At the HSE06, on the structure from r2SCAN, of the electrons alone, at long wavelengths level, monoclinic Bi2 O7 Si2 (C2/m) shows an index of refraction calculated with HSE06 of 1.953 and a HSE06 birefringence of 0.139.
At the HSE06, on the structure from r2SCAN, of the electrons alone, at long wavelengths level, cubic Gd2 O7 Sn2 (Fd-3m) shows an index of refraction calculated with HSE06 of 1.984 and a HSE06 birefringence of 0.000.